Computed values

Calculations on V2RhC (space group R3m) with DFT (r2SCAN) yield a 3d orbital population per V atom (occupied states) of 3.8, an occupied V 3d band centre relative to E_F of -2.73 eV, a 4d orbital population per Rh atom (occupied states) of 8.2, an occupied Rh 4d band centre relative to E_F of -2.94 eV, a 2p orbital population per C atom (occupied states) of 3.3 and an occupied C 2p band centre relative to E_F of -4.75 eV.